First-principles data

CdPb2Te3 [Immm]; DFT-r2SCAN; elastic Debye temperature θ_D 172.7 K